Computed values

formula & symmetry & system & functional & remark & result \\
\hline
Si(100)-(2×1) with every dimer capped by one NH2 and one H, the NH2 groups aligned on one side of the row & - & B atom (bonded to 3 F, and to N of the surface) of intact adsorbed BF3, surface coverage 0.85 nm⁻² & HSE06 ΔSCF on r2SCAN+rVV10 geometries & its lab check passed, but had no case like this & B 1s core-level binding energy (CLBE, from the surface's pre-adsorption vacuum level, aligned to one measured peak) 197.98 eV \\
the aqueous cleavage of the Si-N bond of Si(SiH3)2(NH2)-NHSiH3 (a cluster model of silicon-rich nitride) by water & - & 3 further explicit waters, in pure water, associative path & ωB97M-V/SMD//B3LYP-D4 & this method missed its lab check & Gibbs free energy of the reactant complex relative to the separated reactants at 25 °C 15.9 kJ mol⁻¹; G(TS1) − G(separated reactants) for Si–O bond formation with H transfer at 25 °C 77.8 kJ mol⁻¹; ΔG of the first intermediate (adduct) vs. separated reactants at 25 °C 5.5 kJ mol⁻¹; Gibbs free energy change from the isolated reactants to the second transition state (involving 2 H transfers) at 25 °C 76.5 kJ mol⁻¹; second-intermediate free energy referenced to the free reactants (adduct, 25 °C) 40.3 kJ mol⁻¹; free energy of the third transition state (Si-N bond breaking with hydrogen transfer) with respect to the isolated reactants at 25 °C 58.1 kJ mol⁻¹ \\
antipolar o-HfO2 (010) film (Pbca, freestanding, 6 cation layers thick) & - & indexed in a 10.0 × 5.2 × 5.0 Å basis, double-sided HF adsorption, 2 per side per 50 Å² cell & PBEsol on r2SCAN+rVV10 geometries & not checked against measurements & surface energy per unit area (mean of both faces, relative to the crystal and free HF at 0 K) 0.16 J/m2; energy with respect to the bulk monoclinic (P21/c) phase and isolated HF at 0 K 84.4 meV per cation; ΔE_bulk of the parent phase relative to the m-phase (P21/c) 42.3 meV per cation \\
amorphous oxide with a metal composition of In:Ga:Zn = 1:4:1 & - & In atom (bonded to 5 O at 2.10 to 2.12 Å), defect-free, melt-quenched sample 6 & r2SCAN with semicore states & such values missed their lab check, which had only other elements; a learned potential made the glass & C_Q(¹¹⁵In) 155 MHz \\
KTaO3 & Pm-3m & cubic perovskite structure, in shear on (001) along [110], other stresses relaxed & DFT-r2SCAN & this method missed its lab check; in r2SCAN an instability sets in before the peak & ideal shear strength (ISS) taken as the first peak in true stress 39.7 GPa; τ_ideal/G 0.370 \\
gas-phase ligand-exchange reaction MoOCl3 + SiH2Cl2 → MoH(O)Cl2 + SiHCl3 & - & - & r2SCAN-D4//ωB97X-D3(BJ) & not checked against measurements & ΔH‡(298 K) relative to separated reactants on the doublet surface 42.7 kJ mol⁻¹ \\
SiH4 on Ir(111) precovered with C5HF6O2 (hfac) at 1.9 per nm² & - & 1.61 nm² cell, hfac: hexafluoroacetylacetonate & RPBE//rev-vdW-DF2 & the same calculation in rev-vdW-DF2 missed its lab check on clean surfaces; it may split as it lands & E_ads (negative if bound) 0.18 eV \\
short-circuited capacitor of tetragonal P42/nmc HfO2(100) with Ta-terminated TaN(111) electrodes & - & film of 8 cation layers held to the polar phase's cell, pseudocubic indexing, 4-fold axis in-plane and aligned with the polar phase's long axis, rock-salt (B1) TaN in-plane strained to the film, abrupt, single domain & r2SCAN+rVV10 & the same calculation in HSE06 missed its lab check; an electrode reconstructed & electron barrier height averaged over both interfaces 0.88 eV; hole Schottky barrier φp (top and bottom interface average) 4.33 eV \\